DFT results

[GGA-PBEsol] bcc Ta, migration of the W_Ta–V_Ta pair, path: the lowest for long-range travel (remark: this method missed its lab check): diffusion barrier at -1.5% volume change under isotropic (hydrostatic) strain = 1.467 eV, diffusion barrier at +1.5% volume change under isotropic (hydrostatic) strain = 1.439 eV, minimum hopping barrier among orientations at ε_biaxial = -2% in the (110) plane = 1.419 eV, minimum hopping barrier among orientations at ε_biaxial = +2% in the (110) plane = 1.352 eV, E_m under [100] uniaxial stress at -1% strain (most favourable orientation) = 1.457 eV, E_m under [100] uniaxial stress at +1% strain (most favourable orientation) = 1.449 eV
[RPBE + dilute-defect thermodynamics] Al2Y (Fd-3m, cubic), yttrium antisite on the aluminum site (YAl) (remark: not checked against measurements): effective defect formation energy E_f,eff from the local Arrhenius slope of concentration at 300 °C, stoichiometric compound = 1.74 eV, apparent activation energy of defect formation at 300 °C for a 0.2 at.% Al excess = 3.35 eV, apparent activation energy of defect formation at 300 °C for a 0.2 at.% Y excess = 0.00 eV
[B2GP-PLYP-D3(BJ)//ωB97X-D3(BJ)] dissociative attachment process e + SrF2 → F + SrF⁻ in the gas phase (remark: not checked against measurements): thermodynamic energy threshold E_thr at 0 K = 4.94 eV
[LDA on r²SCAN+rVV10 geometries] free-standing (-111) slab of monoclinic (P21/c) HfO2 with 6 cation layers, bare, doped with 1 Ba for Hf and 1 O vacancy per 44 Å² cell, dopants in the outermost cation layer (remark: not checked against measurements): solution energy (taking up rock-salt BaO and giving off monoclinic HfO2) = -1.244 eV per Ba, change in the vacuum level difference across the slab relative to the undoped slab (surface closer to the dopants minus surface farther away) = -1.87 eV
[harmonic transition-state theory on r²SCAN+rVV10//rev-vdW-DF2] loss of one Cl atom from adsorbed MoOCl4 to the Mo(110) surface, leaving MoOCl3* and Cl*, at a silicon precoverage of 10.7 atoms per nm², 1.12 nm² cell (remark: the same calculation in rev-vdW-DF2 missed its lab check on clean surfaces' barriers; may be too fast, as any rise to the separated fragments isn't counted): log₁₀ of the surface reaction probability per collision from the gas phase at 300 °C = 0.0
[rev-vdW-DF2] decomposition of adsorbed CH2CHCH2 to adsorbed CH2CHCH and adsorbed H on silicon-terminated CoSi2(111) with 16.1 preadsorbed silicon atoms per square nanometer, 1.12 nm² cell (remark: this method missed its lab check on clean surfaces' barriers): reaction barrier measured from the adsorbed reactant = 1.50 eV, reverse activation barrier from the separately adsorbed products = 1.30 eV
[r²SCAN] amorphous InGaZnO_x (In/Ga/Zn molar ratio 10/1/1), O atom (bonded to 4 In; 2.95 Å from the defect) at interstitial H (charge +1; as a hydroxyl; nearest metals In at 2.5 Å, In at 2.6 Å, In at 2.6 Å, In at 2.9 Å and In at 3.1 Å) (remark: such values missed their lab check; a learned potential made the glass): electric quadrupole coupling constant C_Q of the O-17 nucleus = -2.38 MHz, electric-field-gradient (EFG) asymmetry η = 0.68
[HSE] N on O's site in amorphous In-Zn oxide (In:Zn = 1:1), at an O site originally bonded to Zn at 1.97 Å, In at 2.17 Å, In at 2.17 Å, In at 2.22 Å, Fermi level at the conduction band minimum, against ½N2 and ½O2 (remark: a learned potential made the glass; not checked against measurements, and a related check on crystals missed; a single hole may be bound too weakly; one site in one model): E^f (q = 0) = 5.09 eV
[transition-state theory on optB88-vdW//r²SCAN+rVV10] amorphous SiO2 with 4.1 OH per nm², reaction O-H* + Hf(NMe2)4 → O-Hf(NMe2)3* + HNMe2 (Hf(NMe2)4 = tetrakis(dimethylamido)hafnium) at a full inhibitor layer of methanesulfonic acid (bound by MeSO3H + OH* → CH3SO3* + H2O; 3.4 per nm²), less one molecule per cell,, 1.45 nm² cell, gas at 10 Pa (remark: not checked against measurements; an unconfirmed saddle; one patch of a glass that a learned potential made; the slab has a lower form; with estimated vibrations): log10 of the backward rate constant (s⁻¹) at 250 °C = 10.8, log10 of the probability of reaction per gas-surface collision at 250 °C = -0.6
[r²SCAN] amorphous InGaZnO4 of low density (4.75 g/cm³), O atom (bonded to 2 Ga and 1 Zn at 1.83 to 2.00 Å), defect-free, quenched sample 3 (remark: such values missed their lab check; a learned potential made the glass): electric quadrupole coupling constant C_Q of the O-17 nucleus = 5.82 MHz, electric-field-gradient (EFG) asymmetry η = 0.22
[HISS] SiO2 on fully strained Si0.75Ge0.25(001) (a_∥ = a_Si), Si dangling bond (backed by two Si and one Ge, a model of the Pb1 centre) near the interface, 1.0 Å into the Si0.75Ge0.25 from interface 1, total charge 0, reaction: Si• + H2 → Si-H + H (remark: one path at one site in one model; the same calculation in HSE06 missed its lab check): forward barrier height = 1.20 eV, barrier height for the reverse reaction = 0.17 eV, energy difference between final and initial states, E_f − E_i = 1.03 eV
[r²SCAN] Σ7 (321)[-111] symmetric tilt grain boundary in rock-salt TaC: shortest C–C interatomic distance = 1.41 Å, closest C-Ta approach = 2.07 Å, shortest Ta–Ta interatomic distance = 2.81 Å
[B3LYP-D4/C-PCM with no outer waters] [Zn(NH2OH)(H2O)5]²⁺(aq), octahedral, singlet, ligand bound by 1 amine N, protonated at O on N; ligand, in any protonation state: hydroxylamine (remark: a structure keeps a stray imaginary mode): Zn–N_amine bond distance = 2.136 Å, minimum Zn–O(H2O) bond distance = 2.132 Å, d_max(Zn–OH2) = 2.154 Å
[PBEsol ΔSCF on r²SCAN+rVV10 geometries] bare MgO(100), surface Mg atom (bonded to 5 O, and to Cl of the adsorbate; level with the adsorbate-free surface's top heavy atom; one of 4 alike) beside intact adsorbed HfCl4, coverage 0.71 per nm² (remark: its lab check passed, but had no case like this; a bond of the surface opens): XPS chemical shift of Mg 2p3/2 from the substrate component = 0.85 eV
[LAK] Al on Hf's site in a stack of monoclinic HfO2(010) between TiN(001) electrodes, 3.3 Å from the electrode's outer plane at interface 1, in the monoclinic HfO2, at a site bonded to 7 O, 9.4×10¹³ per cm² (remark: one site in one model): number of electrons transferred from the defect to the electrode (Bader) = -0.52, Bader partial charge of Al = 2.60 e
[r²SCAN+rVV10//rev-vdW-DF2] Al(CH3CH(CH2)CH3)Cl adsorbed on Al-terminated Al3Ta(110) (remark: the same calculation in rev-vdW-DF2 missed its lab check): reaction energy to form it from solid aluminum and gaseous CH4, HCl and H2 = 0.54 eV